- zinc-blende GaN (F-43m), (110) surface, 6.4 Å film: PBEsol E_vac − E_VBM 5.85 eV; vs measured: GaN (P63mc): ionisation energy 7.5 eV (p-type; sum of electron affinity and band gap)
- (110) chalcopyrite AgInS2 surface, film thickness 4.1 Å: PBEsol E_vac − E_VBM 6.07 eV
- GeBiSbTe4 (R3m), two-dimensional crystal, thickness 1 layer: rev-vdW-DF2 (remark: doubtful) E_vac − E_VBM 5.37 eV
- BiSb5Te9 (Cm), two-dimensional crystal, thickness 1 layer: r2SCAN+D3(BJ) E_vac − E_VBM 5.13 eV
- (110) MgO surface (Fm-3m), film thickness 11.9 Å: PBEsol E_vac − E_VBM 4.69 eV; vs measured: MgO (Fm-3m): ionisation energy 6.7 eV (MIES)
- (10-10) Li2SnF6 surface (P-31m), film thickness 17.5 Å: PBEsol E_vac − E_VBM 8.81 eV
- SnZrS4, sheet: PBE E_vac − E_VBM 6.50 eV
- Bi4Sb2Se9, sheet: PBE E_vac − E_VBM 5.59 eV